Calculated properties

Task: estimate the LAK on r2SCAN geometries result for a Ga atom (bonded to 4 O; 3.34 Å from the defect) at an O vacancy with two H 3.4 and 5.8 Å away (charge +2; as one H on metal and a hydroxyl; the missing O was bonded to 2 Ga and 1 Zn; the metals nearest to the vacant site are Ga at 1.7 Å, Ga at 2.0 Å, Zn at 2.2 Å, Ga at 3.3 Å and Zn at 3.4 Å) in Ga-Zn-O in the amorphous phase (Ga:Zn at. ratio 2:1) (remark: such values missed their lab check; a learned potential made the glass; includes a lasting rearrangement of the glass; the sign means little, as η is near 1).
Answer: ⁷¹Ga QCC (C_Q) 17.4 MHz

Task: estimate the LAK on r2SCAN geometries result for a Ga atom (bonded to 4 O at 1.80 to 1.88 Å) in amorphous 1:4:1 indium-gallium-zinc oxide (no defects, quench #3) (remark: such values missed their lab check; a learned potential made the glass).
Answer: ⁷¹Ga QCC (C_Q) -12.8 MHz

Task: estimate the HSE06 on r2SCAN geometries result for a Ga atom (bonded to 5 O; 2.10 Å from the defect) at an O vacancy (charge 0; the missing O was bonded to 3 Ga; nearest metals Ga at 1.6 Å, Ga at 1.7 Å, Ga at 2.1 Å, Zn at 2.8 Å and Ga at 3.0 Å) in Ga-Zn-O in the amorphous phase (Ga:Zn at. ratio 5:1) (remark: such values missed their lab check; a learned potential made the glass).
Answer: ⁷¹Ga QCC (C_Q) 9.9 MHz

Task: estimate the LAK on r2SCAN geometries result for a Ga atom (bonded to 5 O; 3.73 Å from the defect) at interstitial H (charge +1; as a hydroxyl; nearest metals Ga at 2.3 Å, Ga at 2.6 Å, Ga at 2.7 Å, Ga at 2.7 Å and Ga at 2.9 Å) in amorphous Ga2O3 (remark: such values missed their lab check; a learned potential made the glass).
Answer: ⁷¹Ga QCC (C_Q) -11.8 MHz

Q: What does HSE06 on r2SCAN geometries give for a Ga atom (bonded to 4 O; 3.34 Å from the defect) at an O vacancy (charge 0; the missing O was bonded to 2 In and 1 Ga; nearest metals Ga at 1.4 Å, In at 2.1 Å, In at 2.5 Å, Ga at 2.9 Å and Ga at 3.3 Å) in In-Ga-O in the amorphous phase (In:Ga at. ratio 1:2) (remark: such values missed their lab check; a learned potential made the glass)?
A: The ⁷¹Ga QCC (C_Q) is 23.5 MHz.

Q: What does LAK on r2SCAN geometries give for a Ga atom (bonded to 4 O; 2.43 Å from the defect) at interstitial H (charge +1; as a hydroxyl; nearest metals Ga at 2.4 Å, Ga at 2.5 Å, Ga at 2.5 Å, Ga at 2.6 Å and In at 3.2 Å) in In-Ga-O in the amorphous phase (In:Ga at. ratio 1:1) (remark: such values missed their lab check; a learned potential made the glass)?
A: The ⁷¹Ga QCC (C_Q) is 27.8 MHz.

Task: estimate the DFT (r2SCAN) result for a Ga atom (bonded to 4 O; 3.57 Å from the defect) at an O vacancy (charge +2; the missing O was bonded to 3 In and 1 Zn; nearest metals In at 2.2 Å, In at 2.4 Å, In at 2.4 Å, Zn at 2.9 Å and Ga at 3.5 Å) in amorphous 2:1:1 indium-gallium-zinc oxide (remark: such values missed their lab check; a learned potential made the glass; includes a lasting rearrangement of the glass).
Answer: ⁷¹Ga QCC (C_Q) 18.8 MHz and ηQ 0.14

Task: estimate the LAK on r2SCAN geometries result for a Ga atom (bonded to 4 O at 1.83 to 1.91 Å) in amorphous 2:3:1 indium-gallium-zinc oxide (no defects, quench #8) (remark: such values missed their lab check; a learned potential made the glass; the sign means little, as η is near 1).
Answer: ⁷¹Ga QCC (C_Q) 16.2 MHz

Q: What does DFT (r2SCAN) give for a Ga atom (with a share of the trapped electrons; neighbours O at 1.89, 1.93 and 1.94 Å; nearest metal Zn at 2.47 Å; 1.49 Å from the defect) at an O vacancy (charge 0; the missing O was bonded to 1 Ga and 2 Zn; nearest metals Ga at 1.5 Å, Zn at 1.5 Å, Zn at 2.1 Å, Ga at 3.2 Å and Zn at 3.4 Å) in amorphous Ga-Zn oxide (Ga:Zn = 1:2) (remark: such values missed their lab check; a learned potential made the glass; the sign means little, as η is near 1)?
A: The ⁷¹Ga QCC (C_Q) is 17.5 MHz and the ηQ is 0.88.

Task: estimate the LAK on r2SCAN geometries result for a Ga atom (bonded to 4 O; 3.49 Å from the defect) at an O vacancy holding one H (charge +1; as H on metal; the missing O was bonded to 2 Ga and 1 Zn; nearest metals Ga at 1.6 Å, Ga at 2.0 Å, Zn at 2.5 Å, Zn at 3.1 Å and Zn at 3.3 Å) in Ga-Zn-O in the amorphous phase (Ga:Zn at. ratio 1:1) (remark: such values missed their lab check; a learned potential made the glass).
Answer: ⁷¹Ga QCC (C_Q) -13.1 MHz

Q: What does r2SCAN with semicore states give for a Ga atom (bonded to 5 O at 1.87 to 2.10 Å) in amorphous In-Ga oxide (In:Ga = 1:5) (defect-free, quenched sample 7) (remark: such values missed their lab check; a learned potential made the glass)?
A: The ⁷¹Ga QCC (C_Q) is 23.2 MHz.

Q: What does HSE06 on r2SCAN geometries give for a Ga atom (bonded to 4 O; 2.69 Å from the defect) at interstitial H (charge +1; as a hydroxyl; nearest metals Ga at 2.4 Å, In at 2.6 Å, Ga at 2.7 Å, In at 2.7 Å and Ga at 2.8 Å) in In-Ga-O in the amorphous phase (In:Ga at. ratio 2:1) (remark: such values missed their lab check; a learned potential made the glass)?
A: The ⁷¹Ga QCC (C_Q) is -14.8 MHz.

Task: estimate the LAK on r2SCAN geometries result for a Ga atom (bonded to 5 O at 1.84 to 2.13 Å) in amorphous 3:2:1 indium-gallium-zinc oxide (no defects, quench #3) (remark: such values missed their lab check; a learned potential made the glass).
Answer: ⁷¹Ga QCC (C_Q) -25.6 MHz

Task: estimate the r2SCAN with semicore states result for a Ga atom (bonded to 5 O at 1.85 to 2.14 Å) in amorphous 1:2:1 indium-gallium-zinc oxide (no defects, quench #7) (remark: such values missed their lab check; a learned potential made the glass).
Answer: ⁷¹Ga QCC (C_Q) -24.8 MHz

Task: estimate the LAK on r2SCAN geometries result for a Ga atom (bonded to 4 O at 1.80 to 1.94 Å) in amorphous 1:3:6 indium-gallium-zinc oxide (no defects, quench #6) (remark: such values missed their lab check; a learned potential made the glass; the sign means little, as η is near 1).
Answer: ⁷¹Ga QCC (C_Q) 24.6 MHz